Ca₂CoAl₄Ge₂ (I4/mmm, #139) by r2SCAN -> reflectance (450 nm) 42 %, reflectance (550 nm) 47 %, reflectance (633 nm) 45 %, reflectance (650 nm) 45 %
Hf₃Ni₂Ge₃ (Cmcm, #63) by r2SCAN -> reflectance (450 nm) 43 %, reflectance (550 nm) 47 %, reflectance (633 nm) 49 %, reflectance (650 nm) 49 %
SrMg₂Zn₂Sn₂ (R3̄m, #166) by r2SCAN -> reflectance (450 nm) 63 %, reflectance (550 nm) 60 %, reflectance (633 nm) 56 %, reflectance (650 nm) 56 %
MgInSn₂ (Cmcm, #63) by r2SCAN -> reflectance (450 nm) 80 %, reflectance (550 nm) 76 %, reflectance (633 nm) 75 %, reflectance (650 nm) 75 %